Simulation summary

1. single-layer Ga2S3 with an α-In2Se3-type structure, at +1% biaxial strain, uniform polarization reversal at fixed lattice, starting with the fourfold metal below and sixfold above, s is the path length over all atoms: r2SCAN+rVV10 (remark: not checked against measurements) height of the middle anion above the metals' mean at s = 2.09 Å 0.00 Å